r2SCAN+U gives the (100) surface of Ba2CaCoV2F14 (C2/c) (ending in half a plane of F over Ba, from the bulk band edges) an electron affinity of 3.05 eV.
r2SCAN meta-GGA gives a disordered solid solution of Al3.778In0.222C3 (No. 166) a volume of 11.7 Å³ per atom.
r2SCAN meta-GGA predicts that a disordered solid solution of GexPt1−xO2 (x = 0.5) (No. 136) (remark: The cell didn't keep the structure that is given, since the atoms of one kind of site moved 0.14 Å together, so its values are those of a distorted form) has a mean lengths of the given structures bonds (Ge–O) of 1.91 Å and a mean lengths of the given structures bonds (Pt–O) of 1.99 Å.
r2SCAN meta-GGA gives a (001) slab of lanthanum iridium arsenide LaIrAs (No. 109) (outermost layer a half-occupied layer of La, subsurface Ir) a work function of 2.46 eV.
r2SCAN meta-GGA predicts that a (20-1) slab of gallium niobium oxide Ga4NbO8 (No. 12) (outermost layer O, subsurface Ga, from the bulk band edges) has an ionization potential of 5.59 eV.
r2SCAN+rVV10 with HSE06 band edges predicts that Si vacancy in InSiTe (R-3m) (in the growth that favours it most) (remark: further charges may be stable) has a formation energy with Fermi level at valence band top (charge -1) of 1.54 eV and a formation energy with Fermi level at valence band top (charge -2) of 1.92 eV.
HSE06 hybrid DFT predicts that a vacancy of O next to interstitial H in alpha-SnO (P4/nmm) (remark: the atom fills the vacancy) has a net spin moment (charge +1) of 0 μB.
r2SCAN with HSE06 band edges gives substitutional Li on the Hg site in mercury zinc sulfide HgZnS2 (No. 8) (2a site (0, 0, 0), most favorable growth conditions for the defect) a formation energy with Fermi level at valence band top (charge +1) of 0.51 eV and a formation energy with Fermi level at valence band top (charge -1) of 0.85 eV.
r2SCAN meta-GGA gives the (103) surface of LaNi2Al5 (Immm) (ending in Ni over LaAl5) a tensile surface stress averaged over directions of 0.6 N/m.
HSE06 hybrid DFT gives a (100) slab of GaRuSbO6 (No. 102) (outermost layer 3 O, subsurface GaRuSb, from the bulk band edges) an electron affinity of 5.82 eV.
HSE06 hybrid DFT predicts that a (31-1) slab of magnesium gallium fluoride MgGa2F6 (No. 15) (outermost layer F, subsurface 2 F, from the bulk band edges) has an ionization potential of 8.58 eV.
r2SCAN meta-GGA predicts that a (100) slab of calcium bismuth oxide Ca2Bi2O5 (No. 2) (outermost layer Bi, subsurface O, from the bulk band edges) has an ionization potential of 4.56 eV.